Calculated properties

According to PBEsol, the (010) surface plane of Ru-Ir-Co compound RuIr2Co (Cm, #8) (4.0 Å film) has a N(E) within ~0.2 eV of E_F of 1.644 states/eV per atom, a degree of spin polarisation around E_F of -12.65 % and a largest on-site spin moment of 1.731 μ_B.
According to r2SCAN+rVV10, the (110) surface plane of V-Co-Pt compound V5CoPt4 (P4/mmm, #123) (3.8 Å film) has a N(E) within ~0.2 eV of E_F of 1.231 states/eV per atom.
At the r2SCAN level, NaAg2TlSe2 (sodium silver thallium selenide) (P-3m1, #164) shows a heat of formation of -0.5 eV per atom.
According to r2SCAN, a neutral Cr-on-Pd antisite (Cr_Pd) in L12 CrPd3 (32-atom cell) has a N(E) within ~0.4 eV of E_F of 1.010 states/eV per atom, a degree of spin polarisation around E_F of 8.17 %, a total magnetic moment per cell of 3.609 μ_B and a largest on-site spin moment of 3.619 μ_B.
At the SOGGA11-X level, a neutral Ge-on-Si antisite (Ge_Si) (site 2 of 5) in GeSi11 (P31m, #157) (36-atom cell) shows a computed maximum bandgap in the neighbourhood of the Fermi energy of 2.591 eV and a computed energy of the lowest unoccupied state relative to the highest occupied state of 2.591 eV.
According to MACE-MPA-0 (machine-learned potential), CoNi4 (C2/m) has a heat of formation of 0.0 eV per atom.
According to SCAN+rVV10, In-site W (W_In) in thortveitite-type In2Si2O7 (1 in 6) has a total magnetic moment per cell of 3 μ_B.
At the LDA level, a sheet of VTe2H (R3m) (2 layers) shows a computed smallest direct gap of 1.135 eV.
At the HSE06 level, Zr4GeC2As(11-20) (P-6m2, #187) (8.4 Å film) shows a work function φ of 3.5 eV.
At the r2SCAN level, In4GaAl2As7 (R3m) shows a lattice parameter a of 4.185 Å and a unit-cell edge length c of 72.06 Å.
According to optB88-vdW, the (010) surface plane of La-Rh-Sn compound La2RhSn4 (Amm2, #38) (9.2 Å film) has a N(E) within ~0.2 eV of E_F of 0.539 states/eV per atom.
According to HSE06, the (010) surface plane of KNa2P (potassium sodium phosphide) (Pmmn, #59) (9.6 Å film) has an average nearest-neighbour interatomic distance of 3.024 Å, a slab thickness between the outermost nuclei of 9.236 Å and a smallest interatomic separation of 2.897 Å.
According to PBEsol, Al-site Zn (Zn_Al) in Co-Ni-Al compound CoNi3Al4 (Cmmm, #65) (6.25% Zn) (remark: doubtful) has a total magnetic moment per cell of 1.197 μ_B.
At the HSE06 level, the Ru-In compound RuIn2 (P4/mmm, #123) shows a N(E) within ~0.4 eV of E_F of 0.350 states/eV per atom.
At the r2SCAN+rVV10 level, SrNi4P2 (strontium nickel phosphide) (P42/mnm, #136) shows a computed band gap of 0.0 eV.
At the PBEsol level, the (11-20) surface plane of Fe-Co-Ni compound Fe2CoNi (R3m, #160) (4.9 Å film) (remark: doubtful: the cells may differ in a second way, such as a distortion that only some of them made, so their differences needn't come from the stated change) shows a N(E) within ~0.2 eV of E_F of 1.138 states/eV per atom and a degree of spin polarisation around E_F of -70.25 %.
According to BEEF-vdW, CoSi (cobalt silicide) (C2/m, #12) has a N(E) within ~0.4 eV of E_F of 0.594 states/eV per atom.
According to MS1, Ga-site Ge (Ge_Ga) (site 5 of 7) in Ga7AlTe4Se4 (P3m1, #156) (1 in 21) (remark: doubtful: it includes the strain energy of another functional's geometry) has an energy of substitution of 1.3 eV.
At the BEEF-vdW level, Zn-site Ga (Ga_Zn) in La-Pd-Zn compound La3Pd4Zn4 (C2/m, #12) (1 in 12) shows a N(E) within ~0.4 eV of E_F of 0.567 states/eV per atom.
According to HSE06, the (110) surface plane of Mg-Hf-Pt-Bi compound MgHfPt2Bi2 (I-42d, #122) (6.8 Å film) has a computed band gap of 0.0 eV.
At the MACE-MPA-0 (machine-learned potential) level, La2Y2LuP5 (lanthanum yttrium lutetium phosphide) (C2/m, #12) shows a θ_D from the mean sound velocity of 358.8 K.
According to PBEsol, Cr-site Pb (Pb_Cr) in Cr3Ge (chromium germanide) (Pm-3n, #223) (1 in 24) has a N(E) within ~0.4 eV of E_F of 0.850 states/eV per atom.
According to r2SCAN, In3AsS2(001) (Immm, #71) (11.9 Å film) has a specific surface energy of 0.5 J/m^2.
According to PBEsol+DMFT, Hf-site Sc (Sc_Hf) in Hf-Mn-Au compound HfMnAu4 (P4/mmm, #123) (1 in 4) has a largest screened d-shell local moment in the paramagnetic phase of 3.912 μ_B and a maximum instantaneous local moment of a d shell of 3.998 μ_B.
According to r2SCAN, HfSn2GeO8(100) (Cmmm, #65) (9.9 Å film) has an electron affinity χ of 5.5 eV.
At the r2SCAN level, Mo-site Mn (Mn_Mo) in Ti-Ta-W-Mo compound TiTaWMo (F-43m, #216) (1 in 8) shows a lattice parameter a of 6.367 Å, an average distance from the impurity site to the 8 nearest atoms of 2.711 Å and a per-atom volume change ΔV/V_0 of -0.917 %.
At the r2SCAN level, the (11-20) surface of NaBC (P63/mmc) (5.6 Å film) shows a specific surface energy of 1.5 J/m^2.
According to HSE06, Bi-site Sn (Sn_Bi) in a sheet of BiSb3S3Te3 (1 in 4) has a computed maximum bandgap in the neighbourhood of the Fermi energy of 0.426 eV, a computed energy of the lowest unoccupied state relative to the highest occupied state of 0.189 eV, a total magnetic moment per cell of 1 μ_B and a largest on-site spin moment of 0.185 μ_B.
According to LDA, a neutral P-site vacancy (V_P) (next to 1 Ga and 3 In) in In5GaP6 (indium gallium phosphide) (C222, #21) (24-atom cell) has a computed maximum bandgap in the neighbourhood of the Fermi energy of 0.228 eV and a computed energy of the lowest unoccupied state relative to the highest occupied state of 0.000 eV.
At the revTPSS level, PbSiGe6 (I-4, #82) (remark: doubtful: it includes the strain energy of another functional's geometry) shows a mixing energy relative to SiGe3 and PbGe3 in the I-42d structure of 24.76 meV/atom.
At the vdW-DF-cx level, Nb-site Ti (Ti_Nb) (site 3 of 5) in TaNb12Sb3 (tantalum niobium antimonide) (Pmmm, #47) (8.33% Ti) shows a N(E) within ~0.4 eV of E_F of 0.862 states/eV per atom.
At the OFR2 level, Sc8InS4 (I4/m) shows a N(E) within ~0.4 eV of E_F of 0.654 states/eV per atom.